First-principles data

When TiZrMg2O6 (Fm-3m) is calculated with vdW-DF, the calculated band gap Eg is 1.21 eV.